Simulation summary

At the r2SCAN level, ruthenium replacing zinc (Ru_Zn) in tetragonal Cu2ZnSnS4 (CZTS) in I-42m (1 in 5) shows a lattice constant a of 5.452 Å, a lattice constant c of 10.68 Å, a mean distance from the doped site to its 4 nearest neighbours of 2.257 Å and a change in volume per atom of 0.085 %.
According to r2SCAN, iodine replacing tellurium (I_Te) in cubic Nb3Te in Pm-3n (1 in 8) has a lattice constant a of 5.270 Å, a mean distance from the doped site to its 12 nearest neighbours of 2.956 Å and a change in volume per atom of 0.052 %.
At the r2SCAN level, orthorhombic Sc2TiO5 in Cmc2_1 shows a lattice constant a of 3.844 Å, a lattice constant b of 10.14 Å and a lattice constant c of 10.24 Å.
According to r2SCAN, tetragonal Ni2HfGe2 in P4/nmm has a lattice constant a of 3.765 Å and a lattice constant c of 10.19 Å.
At the r2SCAN level, tetragonal ScPtPd6 in P4/mmm shows a lattice constant a of 5.534 Å and a lattice constant c of 4.029 Å.
At the r²SCAN+D3(BJ) level, YHBr2 in R3m shows a lattice constant a of 3.816 Å and a lattice constant c of 21.09 Å.
At the r2SCAN level, Ga3AlSb4 in P-4m2 shows a lattice constant a of 4.350 Å and a lattice constant c of 12.26 Å.
According to r2SCAN, Se substituting for S in LaYPS in R3m (1 in 7) has a lattice constant a of 4.096 Å, a lattice constant c of 20.26 Å, a mean distance from the doped site to its 6 nearest neighbours of 2.986 Å and a change in volume per atom of 0.856 %.
At the HSE06 level, trigonal Zn3S2Se in P31m shows a lattice constant a of 6.750 Å, a lattice constant c of 6.388 Å, a density of 4.470 g/cm³, a mean distance to the nearest neighbour of 2.366 Å and a shortest distance between two atoms of 2.335 Å.
At the r2SCAN level, bismuth replacing tin (Bi_Sn) in monoclinic Cu2CdSnS3Se in Cm (1 in 4) shows a lattice constant a of 8.003 Å, a lattice constant b of 8.030 Å, a lattice constant c of 6.854 Å, a mean distance from the doped site to its 4 nearest neighbours of 2.674 Å and a change in volume per atom of 1.567 %.
Experiment gives USbSe (P4/nmm) a = 4.173, c = 8.681 Å (ZrSiS type). According to PBEsol, tetragonal USbSe in P4/nmm has a lattice constant a of 4.098 Å, a lattice constant c of 8.439 Å, a density of 10.28 g/cm³, a mean distance to the nearest neighbour of 2.883 Å and a shortest distance between two atoms of 2.875 Å.
At the r2SCAN level, monoclinic ordered In0.5Ga0.5P0.25As0.75 in C2 shows a lattice constant a of 12.96 Å, a lattice constant b of 5.847 Å and a lattice constant c of 5.846 Å.
At the r2SCAN level, oxygen replacing nitrogen (O_N) (next to 2 Hf, 2 Ti and 2 V) in monoclinic Hf2Ti3VN6 in Pm (1 in 12) shows a lattice constant a of 4.357 Å, a lattice constant b of 4.351 Å, a lattice constant c of 6.892 Å, a mean distance from the doped site to its 6 nearest neighbours of 2.242 Å and a change in volume per atom of 0.295 %.
At the r2SCAN level, Ir2RhGa4 in I4/mmm shows a lattice constant a of 6.038 Å and a lattice constant c of 5.830 Å.
According to r2SCAN, rhenium replacing silicon (Re_Si) in FeSi-type ruthenium monosilicide (1 in 16) has a lattice constant a of 4.720 Å, a mean distance from the doped site to its 13 nearest neighbours of 2.713 Å and a change in volume per atom of 0.662 %.
At the r2SCAN level, zinc replacing indium (Zn_In) (site 5 of 5) in rhombohedral In5Al2N3As4 in R3m (1 in 15) shows a lattice constant a of 3.847 Å, a lattice constant c of 67.35 Å, a mean distance from the doped site to its nearest neighbour of 1.941 Å and a change in volume per atom of -1.785 %.